DFT results

When a free-standing 2D crystal of ZrSeTe is calculated with PET-OMAD-S (machine-learned potential), the average in-plane Young's modulus of the sheet is 33.50 N/m.
When a free-standing 2D crystal of PbBrI is calculated with DFT-PBE, the average in-plane Young's modulus of the sheet is 14.01 N/m.